{"compound": "monoclinic In₂Ag₂GeS₆", "space_group": "Cc", "method": "the Bethe-Salpeter equation for an X-ray absorption spectrum (on r2SCAN's bands)", "BSE absorption cross-section at the first S K-edge peak [Mb]": 0.27}
{"compound": "W2Mo5", "space_group": "R-3m", "method": "r2SCAN", "enthalpy of formation [eV atom⁻¹]": -0.01}
{"compound": "tetragonal Ca₂Ga₂SiO₈H₂", "space_group": "I4̄2m", "method": "Boltzmann equation in the hybrid HSE06", "HSE06 average phonon linewidth-to-frequency ratio at 300 K [%]": 18.6}
{"compound": "orthorhombic RuUSi", "space_group": "Pnma", "method": "r2SCAN", "maximum atomic magnetic moment μ_max [μ_B]": 1.89, "μ_0M_s [T]": 0.00, "absolute spin polarisation at the Fermi level [%]": 0.00, "ferromagnetic stabilization energy relative to the lowest competing magnetic order [meV per magnetic atom]": -15}